Crystal  System  Method  Remark  Unpaired electrons (charge 0)
ferroelectric lithium niobate  K_i  DFT (r2SCAN)  a lower state may be missing  1